First-principles data

## ZnMe2 adsorbed on Ru(0001), with a quarter layer of O in hcp hollows (2×2), coverage 0.99 per nm², intact
vdW-DF2 results
remark: not checked against measurements; at best metastable, as a reacted form is lower in r2SCAN+rVV10
adsorption energy (negative if bound): -0.50 eV

## MoCl5(ads) on NH-precovered Mo(110) with a NH areal density of 10.7 × 10^14 cm⁻², 1.12 nm² surface supercell
r2SCAN+rVV10//rev-vdW-DF2 results
remark: the same calculation in rev-vdW-DF2 missed its lab check on clean surfaces; the layer rearranges into a higher form than its reference, and a lower one may exist; an adsorbed state may be short-lived
adsorption energy (negative if bound): -3.59 eV

## NH3/β-Si3N4(10-10) adsorption system, bare surface, adsorbed as the whole molecule, 0.76 per square nanometre
rev-vdW-DF2//r2SCAN+rVV10 results
remark: not checked against measurements
adsorption energy (negative if bound): -2.04 eV

## SiMe3Cl adsorbed on Si(100)-(2×1), with one Cl on each dimer atom, coverage 0.85 per nm², intact
RPBE-D3//r2SCAN+rVV10 results
remark: not checked against measurements
adsorption energy (negative if bound): -0.29 eV

## HfCp2Me2 adsorbed on dried amorphous SiO2, with strained, exposed Si and 1.4 free OH per nm², coverage 0.69 per nm², intact
rev-vdW-DF2//r2SCAN+rVV10 results
remark: the same calculation in r2SCAN+rVV10 missed its lab check; one small patch, and a learned potential made the glass; the surface is metastable, as it has a lower form; at best metastable, as a reacted form is lower in r2SCAN+rVV10
adsorption energy (negative if bound): -1.20 eV

## RuO4/Ir(111), clean surface, adsorbed as the whole molecule, 0.98 per square nanometre
vdW-DF2 results
remark: the same calculation in r2SCAN+rVV10 missed its lab check; at best metastable, as a reacted form is lower in r2SCAN+rVV10
adsorption energy (negative if bound): -2.30 eV

## CH2 adsorbed on fluorinated α-Al2O3(0001), with 15.3 bridging F per nm², coverage 0.73 per nm², intact
rev-vdW-DF2//r2SCAN+rVV10 results
remark: not checked against measurements; at best metastable, as a reacted form is lower in r2SCAN+rVV10; a bond of the surface opens
adsorption energy (negative if bound): -0.43 eV

## Si(OEt)4 adsorbed on bare monoclinic HfO2(-111), adsorbed as the whole molecule, 0.76 per square nanometre
RPBE-D3//r2SCAN+rVV10 results
remark: not checked against measurements
adsorption energy (negative if bound): -2.52 eV